DFT results

r2SCAN+rVV10 predicts that FrAuSiS3 (space group C2/m) (calculated at 600 K) has a frequency below which heat is carried (50%) of 24 cm-1 and a frequency below which heat is carried (90%) of 277 cm-1. r2SCAN and HSE06 predicts that MnAl2Se2S2 (space group C2) (remark: signs depend on the cell's orientation) has a piezoelectric strain coefficient (d14) of -0.4 pC/N, a piezoelectric strain coefficient (d16) of -3.4 pC/N, a piezoelectric strain coefficient (d21) of -4.2 pC/N, a piezoelectric strain coefficient (d22) of 1.6 pC/N, a piezoelectric strain coefficient (d23) of 2.4 pC/N and a piezoelectric strain coefficient (d25) of -3.2 pC/N. r2SCAN predicts that TaO2 (space group Pbca) has a percent change of axes for 1 percent of volume (a) of 0.48, a percent change of axes for 1 percent of volume (b) of 0.24 and a percent change of axes for 1 percent of volume (c) of 0.28. r2SCAN+rVV10 gives Au2SeS (space group Cm) (at 300 K) a median speed (heat carriers along the worst direction) of 0.68 km/s and a median lifetime (heat carriers along the worst direction) of 36 ps.